Computed values

ZnPbO2 (space group P4mm)
functional: HSE06@PBE
calculated bandgap: 2.85 eV

tetragonal Mg5 S6 Zn1 (space group P4/mmm, tetragonal)
functional: PBEsol
calculated bandgap: 1.23 eV

wurtzite AlN (space group P63mc), -1.5% uniaxial strain along [11-20]
functional: HSE06
calculated bandgap: 5.67 eV
lab value: unstrained AlN (adamantine, P63mc): band gap = 6.2 eV (300 K)

tetragonal ordered Sc₀.₇₅In₀.₂₅N (space group P4/mmm, tetragonal)
functional: PBE0
calculated bandgap: 2.04 eV